At the r²SCAN level, orthorhombic strontium lutetium oxide(001) surface [Pnma] shows an ionization potential of 5.05 eV. At the r2SCAN+rVV10 level, ZnSc2S4 [Fd-3m] shows a net magnetic moment of 0.00 μB per atom. At the r²SCAN level, monoclinic Sc₈Sb₄S₃(20-1) surface [C2/m] shows a surface energy of 0.54 J/m². According to r2SCAN+U+rVV10, triclinic FeTa₂S₆ [P1] has a volume of 20.1 Å³ per atom. At the HSE level, TmMoO4F [P21/c] (remark: 4f levels left out) shows a calculated least direct gap of 5.51 eV. According to r²SCAN, tetragonal Sc₃MgRu₂ [P4/mmm] has an elongation of the equilibrium shape of 1, a flatness of the equilibrium shape of 1.803, a share of the equilibrium shape on its main form of face of 45 %, a mean surface energy of the equilibrium shape of 1.29 J/m², a formation energy of a 5 nm particle of -0.278 eV per atom and a sphericity of the equilibrium shape of 0.86. According to HSE, monoclinic Bi₂ZnO₄ [C2/m] has a calculated band gap of 2.97 eV. According to r²SCAN, naldrettite (Pd₂Sb) has a volume of 17.6 Å³ per atom. According to r²SCAN, tetragonal Gd₂RuGa₄Sn₂ [I4/mmm] has a shear modulus of 38 GPa and a Young's modulus of 99 GPa. At the GGA-PBEsol level, antiperovskite Sc₃SnC shows a bulk modulus of 109 GPa. According to r²SCAN, MnAu2 [I4/mmm] has a shear modulus of 33 GPa and a Young's modulus of 92 GPa. According to an optimally tuned hybrid with spin-orbit coupling, GaGeO3 [P-31m] has a calculated band gap of 4.82 eV. According to G0W0 from r2SCAN (with r2SCAN's spin-orbit coupling added), WO3 [P4/nmm] has a calculated least direct gap by G0W0 with spin-orbit coupling of 1.70 eV and a calculated excess of the least direct gap over the band gap by G0W0 with spin-orbit coupling of 0.02 eV. According to r²SCAN, tetragonal V₆MnGa [P4/mmm] has a shear modulus of 56 GPa and a Young's modulus of 149 GPa. At the r²SCAN level, rhombohedral RaSr₇Al₁₂O₂₄Se₂(12-32) surface [R3m] shows a surface energy of 1.31 J/m². At the a hydrogen-like model (on r2SCAN+rVV10's band mass) level, interstitial Mg in BiSbTe3 [P2/m] (remark: a hydrogen-like estimate) shows a defect's donor level, below the conduction-band bottom of 0.00 eV and a defect's deepest level, from the nearer band edge of 0.00 eV. According to r2SCANh, orthorhombic TiGeO₄ [Cmmm] has a calculated band gap of 2.64 eV. At the r2SCAN+rVV10 level, tetragonal MgHg₄In₂Te₈ [I-4m2] shows a net magnetic moment of 0.00 μB per atom. According to r2SCAN+rVV10, rhombohedral Cs₂Pd₂Ag [R-3m] has a volume of 40.2 Å³ per atom. At the r²SCAN level, triclinic Li₇Nb₁₂O₂₄ [P-1] (remark: the magnetic order is undecided) shows a largest atomic moment of 0.17 μB, a magnetisation of 0.06 T and a size of the spin polarisation at Fermi level of 27 %. According to r2SCAN+rVV10, monoclinic KAgBi₂O₄ [C2] has a density of 7.79 g/cm³, an energy above competing phases of 63 meV/atom and a cohesive energy of 3.74 eV/atom. According to r²SCAN, orthorhombic ordered Hf₀.₁₂₅Zr₀.₈₇₅ [Immm] has an elongation of the equilibrium shape of 1, a flatness of the equilibrium shape of 1.054, a share of the equilibrium shape on its main form of face of 21 %, a mean surface energy of the equilibrium shape of 1.79 J/m², a formation energy of a 5 nm particle of 0.349 eV per atom and a sphericity of the equilibrium shape of 0.96. According to r²SCAN, cubic ScRhSb [F-43m] has a calculated band gap of 0.00 eV. At the r²SCAN level, monoclinic RuIr₈As₂₃ [Pm] shows a largest atomic moment of 0.79 μB, a magnetisation of 0.00 T and a lead of parallel spins over the best other order of -2 meV per magnetic atom. According to r²SCAN, trigonal Rb₂In₄O₇(10-10) surface [P-31m] has a surface energy of 0.88 J/m². According to r2SCAN+rVV10, tetragonal Tl₅Al₃Se₈ [P-42m] has a density of 6.78 g/cm³, an energy above competing phases of 12 meV/atom and a cohesive energy of 3.53 eV/atom. At the r²SCAN level, orthorhombic Er₂Ru₃Ge₅ [Ibam] (remark: 4f levels left out) shows a calculated band gap of 0.00 eV. According to r2SCAN+rVV10, β-tellurium dioxide(001) surface has a semilocal electron affinity of 3.33 eV and a semilocal ionisation energy of 5.93 eV. According to r²SCAN, W3B2 [Cmmm] has a shear modulus of 204 GPa and a Young's modulus of 513 GPa. According to r2SCAN+rVV10, tetragonal ordered Cd₀.₅Zn₀.₅Se(100) surface [P-4m2] has a semilocal electron affinity of 4.59 eV and a semilocal ionisation energy of 5.89 eV. At the r²SCAN level, cubic YMg₁₆Al₁₂ [I-43m] shows a mean energy of a set of vacancies of 0.59 eV. According to r²SCAN, tetragonal TiGe₂O₆ [P4₂/mnm] has a density of 5.50 g/cm³, an energy above competing phases of 34 meV/atom and a cohesive energy of 5.56 eV/atom.